r2SCAN gives MgO in Fm-3m a static dielectric constant ε_0 of 9.5. In the lab, MgO (Fm-3m) shows a static permittivity of 9.6 (298 K, dc).

PBE gives YGG (Y₃Ga₅O₁₂) a static dielectric constant ε_0 of 14.3. In experiments on it, the static permittivity is 11.56 (ceramic, microwave frequency).